{"formula": "Co2TiSi2", "sg": "No. 139", "xc": "MS1", "density of states within about 0.2 eV of the Fermi level [states/eV per atom]": 0.458}